Formula, Symmetry, Theory, Formation enthalpy [eV atom⁻¹]
Zn2Hg2S3Te, No. 156, r²SCAN, -0.46